First-principles data

## clean (001) surface of monoclinic ZrO$_2$, ordered monolayer of the thiol C10H5F17S (R-SH → RS* + H*, R = 1H,1H,2H,2H-perfluorodecyl, H* on a surface anion), molecules packed at 1.86 per nm², 1 to a cell
optB88-vdW on rev-vdW-DF2 geometries results
remark: this kind of calculation missed its lab check; such changes were mostly too negative; the surface may rebuild to a lower form
vacuum level shift ΔE$_{vac}$ on coating, excluding band bending: -0.16 eV

## amorphous mixed oxide of indium, gallium and zinc in the atomic proportions 2:3:1, In atom (neighbours O at 2.10, 2.15, 2.18, 2.18, 2.25 and 2.39 Å; nearest metal Ga at 3.07 Å; 4.1 Å from the defect) at an O vacancy with one H 6.0 Å away (charge 0; as H on metal; the missing O was bonded to 1 In and 2 Ga; the metals nearest to the vacant site are In at 2.0 Å, Zn at 2.2 Å, Ga at 2.5 Å, Ga at 3.0 Å and In at 3.1 Å)
LAK on r2SCAN geometries results
remark: not checked against measurements; a learned potential made the glass; the isotropic part lacks core polarization; this form is never the stable one in HSE06
isotropic hyperfine parameter a for In-115: 205 MHz
¹¹⁵In hyperfine interaction along the principal axis of weakest coupling: 199 MHz
¹¹⁵In A-tensor principal value (middle by absolute value): 200 MHz
¹¹⁵In HFCC (largest-magnitude principal component): 215 MHz

## amorphous InGaZnO4 with 6.9 OH per nm², band of the bend of OH bonded to Ga and In (the lower in wavenumber of 2 such; one mode per cell) at the reacting site after the step O-Si(SiCl3)Cl2* + H2O → O-Si(SiCl3)Cl(OH)* + HCl (earlier: Si2Cl6 binds at O-H and loses Cl as HCl; SiCl3 = trichlorosilyl), 1.2 nm² cell
rev-vdW-DF2 results
remark: such values missed their lab check in r2SCAN+rVV10; one small patch, and a learned potential made the glass; the product may have lower forms
harmonic vibrational wavenumber ν̃: 484 cm^-1

## Pca2_1 ZrO$_2$ (111) slab in vacuum (6 cation layers), Si-doped in the outermost cation plane of the negative polar face, 1 Zr replaced per 1×2 cell of 92 Å², 2 H⁺ per cell added to that face and 2 OH⁻ to the positive face, polar axis c
PBEsol on r2SCAN+rVV10 geometries results
remark: the same calculation in r2SCAN+rVV10 missed its lab check
energy change on moving Si from the middle of the film to this site (negative if favorable): -1.208 eV per Si

## α-quartz SiO2(0001) with 9.7 geminal silanols per nm², after adding 5.6 HF per nm², one impact of a neutral 50 eV Ar atom, incident along the normal, aimed at a point 0.1 Å from the highest Si atom, on a line that passes 0.63 Å from O 3.1 Å above the top and 0.63 Å from H 2.6 Å above the top, slab at 0 K, depths below the host's highest atom, negative above it
r2SCAN molecular dynamics results
remark: one trajectory, not a mean
r(projectile–nearest atom) at t = 0.8 fs: 3.33 Å
r(projectile–nearest atom) at t = 5 fs: 2.69 Å
r(projectile–nearest atom) at t = 9.2 fs: 2.08 Å
r(projectile–nearest atom) at t = 13.5 fs: 1.59 Å
r(projectile–nearest atom) at t = 16.1 fs: 1.48 Å
r(projectile–nearest atom) at t = 19.1 fs: 1.58 Å

## the aqueous cleavage of the In-O bond of In(OH)2(H2O)-OIn(OH)2(H2O) (a cluster model of In2O3) by Cl⁻, 3 further explicit waters, etchant at 1 mol/L, a path on which the metal first binds the new group
ωB97M-V/C-PCM//B3LYP-D4 results
remark: this method missed its lab check; the metal has fewer neighbors than in many solids, so may react far more easily than its film; the metal may hold too few waters; ωB97M-V's barriers on metals are below measured ones; forms with a further bridge, which can be much lower, were left out
maximum Gibbs energy rise from the reactants or any minimum to a later transition state at 25 °C: 41.2 kJ mol⁻¹
common logarithm of the transition-state theory (TST) rate per bond per second in 1 molar etchant at 25 °C: 5.6

## oxidation of the Ge–Ge bond in the germanium cluster model GeH$_2$(GeH$_3$)–GeH$_3$ by HO$_2$⁻ in aqueous solution, 6 additional explicit water molecules, 1 M etchant, single-step oxidation
LC-ωPBE-D3(BJ)/SMD//B3LYP-D4 results
remark: this method missed its lab check; ωB97M-V's barriers for Ge and SiGe are far above those from measured etch rates
maximum Gibbs energy rise from the reactants or any minimum to a later transition state at 25 °C: 153.1 kJ mol⁻¹
common logarithm of the transition-state theory (TST) rate per bond per second in 1 molar etchant at 25 °C: -14.0

## CuAu (space group P4/mmm), cleavage on the (111) plane, L10 structure, cut between atomic planes 2.23 Å apart, with Cu and Au outermost on both sides
DFT-r2SCAN results
energy per unit area to pull the two half-crystals rigidly apart by 0.15 Å: 0.085 J/m^2
energy per unit area to pull the two half-crystals rigidly apart by 0.3 Å: 0.280 J/m^2
energy per unit area to pull the two half-crystals rigidly apart by 0.45 Å: 0.517 J/m^2
energy per unit area to pull the two half-crystals rigidly apart by 0.6 Å: 0.758 J/m^2
energy per unit area to pull the two half-crystals rigidly apart by 0.8 Å: 1.054 J/m^2
energy per unit area to pull the two half-crystals rigidly apart by 1.05 Å: 1.362 J/m^2

## amorphous mixed oxide of indium, gallium and zinc in the atomic proportions 5:1:3, In atom (bonded to 5 O; 3.90 Å from the defect) at an O vacancy holding two H (charge +2; as one H on metal and a hydroxyl; the missing O was bonded to 2 In, 1 Ga and 1 Zn; nearest metals In at 2.2 Å, Zn at 2.2 Å, In at 2.3 Å, Ga at 2.3 Å and In at 3.4 Å)
DFT-r2SCAN results
remark: such values missed their lab check, which had only other elements; a learned potential made the glass
¹¹⁵In quadrupole coupling C_Q (eQV_zz/h): -155 MHz
asymmetry η$_Q$ of the quadrupole coupling tensor: 0.64

## clean InP(110), band of the umbrella of CH3 bonded to N (mixed with the antisymmetric deformation of CH3 bonded to Si; 2 modes per cell) at the reacting site after the step SiMe3(NMe2) → SiMe3* + NMe2*, supercell cross-section 1.5 nm²
rev-vdW-DF2 results
remark: the product may have lower forms
harmonic band position averaged over modes with intensities as weights: 1389 cm^-1

## CoSi$_2$ (space group Fm-3m, #225), $\mathrm{H_{i}}$ migration, at the highest-energy saddle point for 3D diffusion, H coordinated by 2 Co and 2 Si
DFT-r2SCAN results
energy ħω of the lower of the two H modes transverse to the diffusion path (frozen lattice): 116 meV
higher vibrational energy ħω of H perpendicular to the migration path (host atoms fixed): 227 meV

## Ti(NMe2)4 adsorbed on fluorinated β-Ga2O3(010), with 2.9 terminal F and 8.7 bridging F per nm², coverage 0.73 per nm², intact
RPBE-D3//r2SCAN+rVV10 results
remark: not checked against measurements; the surface is metastable, as it has a lower form
electronic adsorption energy ΔE$_{ads}$, exothermic negative: -2.85 eV

## IrAl (space group Pm-3m), Rh migration by the vacancy mechanism, on Ir's site, paired with a vacancy of Ir
RPBE on r2SCAN geometries results
remark: not checked against measurements
solute–vacancy binding enthalpy at 0 K (positive when the pair is bound): 0.00 eV

## shorted metal-ferroelectric-metal structure of Pca2_1 Hf$_{0.5}$Zr$_{0.5}$O$_2$(001) with O-terminated RuO$_2$(100) as top and bottom electrodes, 8 cation planes thick, ordered alloy, rutile RuO2 strained to fit the film, abrupt single-domain model, polarization counted from cubic fluorite, with 1/2 N added for each outermost cation at its top interface, polarized toward the top interface, at the interface that the polarization points toward
r2SCAN+rVV10 results
remark: not checked against measurements; the film reconstructed here
number of contacts per unit area between film Zr and electrode O atoms: 6.3 per nm²
smallest interatomic separation between film-side Zr and electrode-side O: 2.09 Å
avg. contact length, film Zr to electrode O: 2.21 Å
number of contacts per unit area between film Hf and electrode O atoms: 3.8 per nm²
smallest interatomic separation between film-side Hf and electrode-side O: 2.10 Å
avg. contact length, film Hf to electrode O: 2.17 Å

## amorphous In-Ga oxide (In:Ga = 1:1), In atom (bonded to 6 O; 3.93 Å from the defect) at an O vacancy (charge +2; the missing O was bonded to 3 In and 1 Ga; nearest metals In at 2.4 Å, In at 2.5 Å, Ga at 2.7 Å, In at 2.7 Å and Ga at 3.2 Å)
DFT-r2SCAN results
remark: such values missed their lab check, which had only other elements; a learned potential made the glass; the structure isn't a minimum in HSE06
¹¹⁵In quadrupole coupling C_Q (eQV_zz/h): 123 MHz
asymmetry η$_Q$ of the quadrupole coupling tensor: 0.40

## GaSb:Hg (F-43m, N_Hg = 5.5×10²⁰ cm⁻³, 3.12% of Ga sites), periodically arranged neutral dopants, cell fixed to the undoped r2SCAN+rVV10 one
DFT-r2SCAN results
remark: not checked against measurements
calculated shift in band-gap energy when only the dopants' lattice strain is included: -0.035 eV

## non-crystalline In-Zn oxide of metal composition In:Zn = 2:1, H atom (neighbours Zn at 1.67 Å (which has 3 O), In at 2.07 Å (5 O); nearest O at 2.67 and 2.75 Å) at interstitial H (charge -1; as H on metal; nearest metals Zn at 1.7 Å, In at 2.1 Å, In at 3.0 Å, Zn at 3.3 Å and In at 3.9 Å)
HSE06 on r2SCAN geometries results
remark: such values missed their lab check, which had only other elements; a learned potential made the glass; usually not the lowest form at this charge
²H NMR quadrupolar coupling parameter C_Q: 0.042 MHz
asymmetry η$_Q$ of the quadrupole coupling tensor: 0.75

## non-crystalline Ga-Zn oxide of metal composition Ga:Zn = 5:1, O atom (bonded to 2 Ga and 1 Zn; to 2 Ga and 2 Zn without the defect; 2.84 Å from the defect) at an O vacancy (charge +2; the missing O was bonded to 3 Ga; nearest metals Ga at 2.0 Å, Ga at 2.1 Å, Ga at 2.7 Å, Ga at 2.7 Å and Zn at 3.2 Å)
DFT-r2SCAN results
remark: not checked against measurements; a learned potential made the glass; without the cell's charged background, about 0.2 eV higher per unit of positive charge; with the core hole its sign may differ
O 1s binding energy shift without final-state effects, relative to the O average in the defect-free film: -0.09 eV
initial-state O 1s core-level shift (CLS) from the same atom's binding energy in the pristine structure: -0.20 eV

## CdI2-type HfS$_2$, $\mathrm{B_{S}}$ center
r2SCAN+rVV10 with HSE06 band edges results
remark: a further charge may be stable
maximum stable charge state, q$_{max}$: 5 e

## cubic BN, $\mathrm{C_{N}}$–$\mathrm{v_{N}}$ complex, charge -1, spin 1/2, about Cs symmetry, nucleus: B with 3 N at 1.53 to 1.64 Å, 2.62 Å from the atom with the most spin, mean of 2 alike
DFT-HSE06 results
remark: in a test radical the isotropic part was over 25% off the all-electron value
principal ¹¹B hyperfine coupling constant of smallest magnitude: 96.1 MHz
middle ¹¹B hyperfine tensor eigenvalue (ordered by magnitude): 97.9 MHz
largest-magnitude principal value of the ¹¹B hyperfine tensor: 133 MHz
core polarisation term of the ¹¹B isotropic HFCC: -12.0 MHz

## O vacancy with added 2 F near the interface of SiO2 on the polar faces of 4H-SiC (model 3), 0.8 Å into the amorphous SiO$_2$ from interface 1, the Si face (0001) of 4H-SiC against SiO$_2$
DFT-HSE06 results
remark: one site in one model
net spin polarization N↑ − N↓ in charge state 0: 0.00 μ_B

## a-HfO$_2$-coated a-InGaZn$_4$O$_7$, Zn atom (bonded to 2 O at 2.07 to 2.19 Å and 1 Hf at 3.23 Å; 1.7 Å from the defect's centre; 1.9 Å into the amorphous HfO2 from the interface) at an O vacancy (charge 0; 3.1 Å into the amorphous HfO2 from the interface) in a stack
PBEsol ΔSCF on HSE06 geometries results
remark: atoms' shifts narrowly missed their lab check; one small model of the interface; includes a wider rearrangement of the stack
Zn 2p chemical shift relative to the same atom in the absence of the defect: -0.44 eV
Zn 2p chemical shift due to initial-state effects, relative to the same atom in the defect-free system: 0.34 eV
Zn 2p chemical shift due to final-state effects, relative to the same atom in the defect-free system: -0.78 eV

## oxidation of the Ge–Ge bond in the germanium cluster model GeH(OH)$_2$–GeH$_3$ by ClO⁻ in aqueous solution, explicit solvation by 3 extra waters, 1 molar etchant, oxidation in more than one elementary step
ωB97M-V/C-PCM//B3LYP-D4 results
remark: this method missed its lab check; the change with temperature is unreliable; only the oxidant's O transfer was searched, and its Cl transfer may be much faster; ωB97M-V's barriers for Ge and SiGe are far above those from measured etch rates
common logarithm of the transition-state theory (TST) rate per bond per second in 1 molar etchant at 80 °C: 0.2

## m-HfO$_2$, $\mathrm{Ir_{i}}$ center, charge +2, spin 1/2, about Ci symmetry, nucleus: Hf with 7 O at 2.02 to 2.29 Å, 4.73 Å from the atom with the most spin, mean of 2 alike
PBEsol on HSE06 geometries results
remark: hardly checked against measurements for such a metal; the isotropic part lacks core polarization
A$_{iso}$(¹⁷⁷Hf): 8.10 MHz
¹⁷⁷Hf anisotropic hyperfine parameter b (A∥ = a + 2b): 1.84 MHz

## Ti(NMe2)4 adsorbed on GaN(0001), with OH on three in four of the top Ga atoms and H2O on the rest, coverage 0.95 per nm², intact
ωB97M-V//r2SCAN+rVV10 results
remark: not checked against measurements; the slab has an unscreened polarization field; the surface is metastable, as it has a lower form; at best metastable, as a reacted form is lower in r2SCAN+rVV10
electronic adsorption energy ΔE$_{ads}$, exothermic negative: -0.82 eV

## 4H-SiC, $\mathrm{N_{C}}$–$\mathrm{v_{Si}}$ complex, at the h site of C and the k site of Si, spin moment 2 μB in charge state -1 and 1 μB in charge state -2
HISS results
remark: such barriers missed their lab check, and real ones can be far lower
non-radiative electron-capture barrier by Marcus theory, starting from charge state -1: 0.23 eV

## P42/nmc tetragonal Hf$_{0.5}$Zr$_{0.5}$O$_2$ containing 12.5% titanium on the metal sites, in-plane lattice fixed to the polar phase's (111) plane at +2% biaxial strain, most stable orientation of this phase, one Hf$_{14}$Zr$_{14}$Ti$_4$O$_{64}$ special quasirandom structure
DFT-r2SCAN results
remark: the same calculation in r2SCAN+rVV10 missed its lab check; the tetragonal cell is distorted, and is tetragonal only on average; linear only in small fields
average clamped static dielectric constant: 35.0
static κ normal to the film at fixed strain, fourfold axis about 55° off the film normal: 33.4
smallest principal value of ε$_r$^S (static): 18.5
middle eigenvalue of the static dielectric tensor at fixed strain: 38.4
largest principal static dielectric constant at fixed strain: 48.2

## Al(CH$_2$CHCH$_2$)Cl* → Al(CH$_2$CHCH$_2$)* + Cl* on the Al-terminated NiAl(100) surface
optB88-vdW//rev-vdW-DF2 results
remark: the same calculation in rev-vdW-DF2 missed its lab check
forward barrier E$_a$,fwd, referenced to the adsorbed reactant: 0.28 eV

## the reaction BH3* + F* → BH2* + HF* on Rh(111) precovered with 11.9 F per nm², 1.01 nm² cell
harmonic transition-state theory on r2SCAN+rVV10//rev-vdW-DF2 results
remark: the same calculation in rev-vdW-DF2 missed its lab check on clean surfaces' barriers; only an estimate, as no saddle converged; the slab's lower magnetic state isn't used
log10 k$_{fwd}$ (s⁻¹ per site, unit coverages) at 200 °C: 7.7
log10 k$_{fwd}$ (s⁻¹ per site, unit coverages) at 300 °C: 8.7
log10 k$_{fwd}$ (s⁻¹ per site, unit coverages) at 400 °C: 9.4

## AlN, $\mathrm{B_{Al}}$–$\mathrm{Ge_{Al}}$ complex, charge 0, spin 1/2, about C1 symmetry, nucleus: Al with 4 N at 1.85 to 1.90 Å, 3.24 Å from the atom with the most spin
DFT-HSE06 results
remark: this charge is never the stable one; the isotropic part lacks core polarization
aluminum-27 A-tensor principal value closest to zero: 35.2 MHz
intermediate-magnitude principal value of the ²⁷Al hyperfine tensor: 35.3 MHz
principal ²⁷Al hyperfine coupling of largest magnitude: 43.6 MHz

## clean platinum (111) surface, ordered monolayer of the carboxylic acid C13H26O2 (R-COOH → RCOO* + ½ H2, R = dodecyl), molecules packed at 3.75 per nm², 1 to a cell
r2SCAN+rVV10 on rev-vdW-DF2 geometries results
remark: not checked against measurements
energy change per molecule on reaction of the gas with the uncoated surface (negative if energy is released): -1.38 eV
work function of the bare surface: 5.84 eV

## the reaction AlH(CH3)2I* + Cu* → Al(CH3)2I* + CuH* on Al/Cu-terminated θ-CuAl2(101)
RPBE//rev-vdW-DF2 results
remark: this method puts whole depositions too far uphill; a bond is so stretched that an adsorbate may be little more than its pieces; an adsorbate has partly split
surface reaction energy ΔE, each adsorbate in its own cell: 0.20 eV